When the gas-phase dissociation ZnMe(iBu) → Zn(iBu) + CH3 is calculated with r2SCAN-D4//ωB97X-D3(BJ) (remark: not checked against measurements), the energy required to break the bond at T = 0 K is 2.88 eV.
We ran ωB97M-V//ωB97X-D3(BJ) on the gas-phase dissociation SiF4(thf) → SiF3(thf) + F (thf: tetrahydrofuran) (remark: not checked against measurements) and found that its energy required to break the bond at T = 0 K is 6.90 eV.
When the dissociation of gaseous Hf(SiH3)Cl3 into HfCl3 and SiH3 is calculated with B2GP-PLYP-D3(BJ)//ωB97X-D3(BJ) (remark: not checked against measurements), the energy required to break the bond at T = 0 K is 2.71 eV.
We ran PBE0-D3(BJ)//ωB97X-D3(BJ) on the gas-phase dissociation Pd(PMe3) → Pd + PMe3 (remark: not checked against measurements) and found that its energy required to break the bond at T = 0 K is 2.11 eV.
When the dissociation of gaseous ZnCl2(CO) into ZnCl2 and CO is calculated with r2SCAN-D4//ωB97X-D3(BJ) (remark: not checked against measurements), the energy required to break the bond at T = 0 K is 0.19 eV.
We ran PBE0-D3(BJ)//ωB97X-D3(BJ) on the gas-phase dissociation ZnH(OtBu) → ZnH + OtBu (remark: not checked against measurements) and found that its energy required to break the bond at T = 0 K is 3.62 eV.
We ran B2GP-PLYP-D3(BJ)//ωB97X-D3(BJ) on the dissociation of gaseous Ir(C2H4)(CO) into Ir(C2H4) and CO (remark: not checked against measurements) and found that its energy required to break the bond at T = 0 K is 2.47 eV.
When the gas-phase dissociation BMe3(AsH3) → BMe2(AsH3) + CH3 is calculated with r2SCAN-D4//ωB97X-D3(BJ) (remark: not checked against measurements), the energy required to break the bond at T = 0 K is 3.57 eV.